Ga<sub>5</sub>P<sub>2</sub>As<sub>3</sub> (I-4m2), V<sub>Ga</sub> (q = 0) (next to 4 P), 30-atom cell by GGA-PBE → mean outward NN displacement Δr around the defect -0.055 Å, maximum host-atom displacement Δr<sub>max</sub> 0.127 Å
ScAlSb2 (R3m), neutral Al-on-Sb antisite (next to 3 Al and 1 Sc), 28-atom cell by GGA-PBE → mean outward NN displacement Δr around the defect -0.152 Å, maximum host-atom displacement Δr<sub>max</sub> 0.549 Å
LiAuCuIn (F-43m), Cu<sub>Li</sub> (q = 0), 32-atom cell by GGA-PBEsol → mean outward NN displacement Δr around the defect -0.016 Å, maximum host-atom displacement Δr<sub>max</sub> 0.025 Å
zinc-blende indium arsenide (F-43m), As<sub>In</sub> (q = 0), 32-atom cell by GGA-PBEsol → mean outward NN displacement Δr around the defect -0.026 Å, maximum host-atom displacement Δr<sub>max</sub> 0.026 Å